Simulation summary

With DFT-r2SCAN, we obtain for B migration by the interstitial mechanism in Ni2Si (Pnma) (at the highest saddle for diffusion along [010], B next to 4 Ni and 2 Si) a Bader charge of B of -1.01 e and a Bader volume of B of 8.7 Å³.

Calculations on an extra B atom in amorphous TiN (in one cell, at the highest saddle of the easiest endless path, with nearby atoms N 1.37, Ti 2.05, Ti 2.07, Ti 2.14 Å away) with DFT-r2SCAN (remark: a learned potential made the glass) yield a Bader charge of B of 0.24 e, a rough partial volume of B of 7.8 Å³ and a largest displacement of a host atom (one of N) of 0.37 Å.

Calculations on a B atom (in BCl2; bonded to 2 Cl, and to N and Ti of the surface) of the adsorbed product of the step BCl3 → BCl2* + Cl* on pristine TiN(100) (coverage 0.86 per nm²) with r2SCAN on r2SCAN+rVV10 geometries (remark: the product may have lower forms) yield a Bader charge of B (ground state) of 1.41 e, a Bader charge of B (with the core hole, counting its charge) of 0.35 e and an adsorbate's gain of Bader electrons with the core hole (which overstates the charge transfer) of 1.31.

With r2SCAN on r2SCAN+rVV10 geometries, we obtain for a B atom (bonded to 3 Cl, and to O of the surface) of intact adsorbed BCl3 on clean (1̄11)-oriented monoclinic ZrO₂ surface (coverage 0.75 per nm²) a Bader charge of B (ground state) of 2.12 e, a Bader charge of B (with the core hole, counting its charge) of 1.11 e and an adsorbate's gain of Bader electrons with the core hole (which overstates the charge transfer) of 0.48.